Calculated properties

Q: What does HSE06 on r²SCAN geometries give for an H atom (neighbours Ga at 1.66 Å (which has 4 O), In at 2.31 Å (4 O); nearest O at 2.62 and 2.62 Å) at an O vacancy holding one H (charge +1; as H on metal; the missing O was bonded to 2 In and 1 Ga; nearest metals Ga at 1.9 Å, In at 2.3 Å, In at 2.6 Å, Zn at 2.8 Å and In at 3.1 Å) in amorphous InGaZnO4 (cooled at 270 K/ps) (remark: such values missed their lab check, which had only other elements; a learned potential made the glass)?
A: The ²H quadrupole coupling constant C_Q is 0.057 MHz and the η_Q is 0.14.

Task: estimate the HSE06 result for an Al vacancy defect neighboring the H interstitial (Vac_Al–H_i) in theta-aluminum(III) oxide (lowest-energy structure taken separately for each charge) (remark: the supercell may bias an open shell's anisotropy; not checked against measurements).
Answer: formation energy shift per percent of tensile biaxial (001) strain, q = -1, at E_F = E_V 180 meV/% and dE^f/dε under [100] uniaxial tension, charge state -1, E_F = E_V 15 meV/%